DFT results

Calculations on NiRu2Ir3 (space group C2/m) with r²SCAN yield a density of states at the Fermi level of 0.87 per eV per atom.

Calculations on Sc2Nb3Ge4 (space group Pnma) with r²SCAN yield a density of states at the Fermi level of 0.33 per eV per atom.

Calculations on Pt8Zn2Al (space group C2/m) with r²SCAN yield a density of states at the Fermi level of 0.73 per eV per atom.

Calculations on FeRh4Zn2In (space group P4/mmm) with r²SCAN yield a density of states at the Fermi level of 0.35 per eV per atom.